Computed values

HSE06 ΔSCF on r2SCAN geometries gives an O atom (neighbours Ga at 1.81 Å (which has 4 O), Zn at 1.97 Å (4 O), In at 2.08 Å (6 O)) in amorphous InGaZnO4 (defect-free, quenched sample 6) (remark: not checked against measurements; a learned potential made the glass) a core-level O 1s binding-energy shift (relative to its element's mean in the defect-free film) of -0.15 eV.

transition-state theory on rev-vdW-DF2//r2SCAN+rVV10 predicts that the reaction MoO2Cl2 → MoOCl2* + O* at a full inhibitor layer of hexafluoroacetylacetone (enol) (bound by Hhfac → C5HO2F6* + ½ H2; 2.6 per nm²) on bare Mo(110) (1.54 nm² cell, gas at 10 Pa) (remark: not checked against measurements; from a constrained structure, not a true saddle; other bonds change too; the inhibitors move aside, over an unknown barrier; the rate leaves out the wait in a deeper state, so may be far too fast; the top may be a constrained point on the way into the layer; with estimated vibrations) has a log10 of the rate constant of the reaction from the adsorbed state in s⁻¹ (400 °C) of 2.6.

ωB97M-V//ωB97X-D3(BJ) gives the gas-phase dissociative ionization e⁻ + Ru(MeCp)(NH2) → Ru(MeCp)⁺ + NH2 + 2 e⁻ (remark: not checked against measurements) a thermochemical threshold energy at 0 K of 9.50 eV.

r2SCAN+rVV10 gives adsorption system of SbCl<sub>3</sub> on hydroxylated Al<sub>2</sub>O<sub>3</sub>(0001) (α phase), 15.3 bridging OH nm^-2 (coverage 0.73 per nm², intact) a deformation energy of the surface of 0.18 eV, a deformation energy of the adsorbate of 0.09 eV, an interaction energy of the deformed adsorbate and surface of -1.23 eV, a nonlocal dispersion term of the adsorption energy of -0.35 eV, a zero-point energy change on adsorption of 0.01 eV and a highest harmonic wavenumber of the adsorbate of 344 cm-1.

PBEsol ΔSCF on r2SCAN+rVV10 geometries gives an Al atom (bonded to 4 O of the surface) of the adsorbed product of the step O-H* + (O)2AlCl* → (O)3Al* + HCl (earlier: AlCl3 monomer binds at O-H and loses Cl as HCl, then the grafted group loses Cl as HCl to another O-H) on OH-terminated amorphous SiO<sub>2</sub> (4.1 OH nm⁻²) (coverage 0.69 per nm²) (remark: its lab check passed, but had no case like this; one small patch, and a learned potential made the glass; the surface is metastable, as it has a lower form; its calibration, in a metal, may not carry over; the product may have lower forms) a core-level Al 2p3/2 binding energy (from the vacuum level of the adsorbate-free surface, calibrated to one measured line) of 80.95 eV.

r2SCAN+rVV10 gives the reaction F* + RuO4 → RuO4F* (bound by one of its O in the place of that F) on amorphous HfO2 with 6.7 F per nm² (1.19 nm² cell) (remark: one patch of a glass that a learned potential made; the slab has a lower form) a Ru-F distance at the transition state (a bond that the reaction forms) of 2.30 Å, a O-Hf distance at the transition state (a bond that the reaction forms) of 2.15 Å, a F-Hf distance at the transition state (a bond that the reaction breaks) of 2.66 Å, a lower bound on the transition state's imaginary frequency of 101 cm-1 and a zero-point correction to the transition-state energy (relative to the separated reactants) of 0.02 eV.

HSE06 predicts that W<sub>i</sub> in wurtzite aluminium nitride (with the pure elements as reservoirs) (remark: a lower state may be missing; a hybrid suits this metal reservoir poorly; not checked against measurements) has a formation energy with Fermi level in mid gap of 10.34 eV, a most stable charge with Fermi level in mid gap of 2 e, a formation energy with Fermi level at valence band top (charge +3) of 2.60 eV, a formation energy with Fermi level at valence band top (charge +2) of 4.74 eV, a formation energy with Fermi level at valence band top (charge +1) of 7.70 eV and a formation energy with Fermi level at valence band top (charge 0) of 11.51 eV.

rev-vdW-DF2//r2SCAN+rVV10 predicts that CF adsorbed on bare Ge(100), with buckled dimers (p(2×2)) (coverage 0.78 per nm², intact) (remark: the same calculation in r2SCAN+rVV10 missed its lab check; at best metastable, as a reacted form is lower in r2SCAN+rVV10) has an adsorption energy (negative if bound) of -2.58 eV.

LDA gives ZnO in the NaCl (B1) structure containing 4.17% magnesium on the metal sites (stress-free, one quasi-random Zn46Mg2O48 cell) (remark: not checked against measurements) a lattice constant a of 4.210 Å.

B2GP-PLYP-D3(BJ)//ωB97X-D3(BJ) predicts that the gas-phase dissociative electron attachment e⁻ + VCl3(OEt) → VCl2(OEt) + Cl⁻ (remark: not checked against measurements) has a thermochemical threshold energy at 0 K of -0.11 eV.

r2SCAN predicts that a free-standing 0.98 nm thick (100) film of PtAl [P213] (8 atomic layers, both faces Al/Pt-terminated and cut 0.92 Å above the next Al/Pt layer, 300 K, current along the less conductive in-plane <100> axis) (remark: not checked against measurements) has a ballistic conductance per width of 5.07 G₀/nm, a ballistic conductance per cross-sectional area of 0.402 ×10¹⁵ S/m², a ratio to the bulk's ballistic conductance per area of 1.99 and a ratio to the bulk's conductivity (at the same constant relaxation time) of 1.74.

r2SCAN gives an O atom (bonded to 2 Ga and 1 Zn; 2.98 Å from the defect) at interstitial H (charge -1; as a hydroxyl; nearest metals Ga at 2.3 Å, Zn at 2.4 Å, Zn at 2.5 Å, Ga at 2.6 Å and In at 2.8 Å) in amorphous 1:1:2 indium-gallium-zinc oxide (remark: such values missed their lab check; a learned potential made the glass; metals trap two of the electrons, and in HSE06 such forms are almost never as stable as charge +1; includes a lasting rearrangement of the glass) a quadrupole coupling C_Q of ¹⁷O of -4.32 MHz and a field-gradient asymmetry η of 0.89.

optB88-vdW//r2SCAN+rVV10 gives the reaction Ru(EtCp)(dmpd) → C14H19Ru* + H* (by C-H scission; Ru(EtCp)(dmpd) = (2,4-dimethylpentadienyl)(ethylcyclopentadienyl)ruthenium) at a full inhibitor layer of trimethoxy(propyl)silane (bound by Si(nPr)(OMe)3 → SiC6H15O3* + ½ H2; 1.9 per nm²), less one molecule per cell, on pristine Ru(0001) (1.57 nm² cell) (remark: not checked against measurements) a transition-state energy (relative to the separated reactants) of -0.94 eV, an activation barrier (from the adsorbed state) of 0.25 eV, a shift of the transition-state energy by the inhibitor (inhibited less uninhibited surface, each at its best site) of 0.11 eV and a reaction energy (from the separated reactants to the adsorbed products) of -1.57 eV.

r2SCAN+rVV10 gives wurtzite-structure AlN with 4.17% of its cation sites occupied by B ((0001) film at -1% biaxial strain, one quasi-random Al46B2N48 cell, single domain) (remark: not checked against measurements) an elastic constant C11 of 436 GPa, an elastic constant C12 of 158 GPa, an elastic constant C13 of 111 GPa, an elastic constant C33 of 421 GPa and an elastic constant C44 of 121 GPa.

CCSD(T)//ωB97X-D3(BJ) gives the reaction TeO<sub>2</sub>Cl<sub>2</sub>(g) + e⁻ → TeOCl<sub>2</sub>⁺(g) + O⁻(g) + e⁻ (remark: not checked against measurements) a thermochemical threshold energy at 0 K of 11.14 eV.

dielectric-dependent range-separated hybrid r2SCAN gives an adatom of Ni on free-standing monolayer 2H-MoSe2 (remark: such values missed their lab check) a transition level above valence band (+1/0) of 0.53 eV, a transition level below conduction band (+1/0) of 1.91 eV and a transition level relative to the vacuum level (+1/0) of -5.46 eV.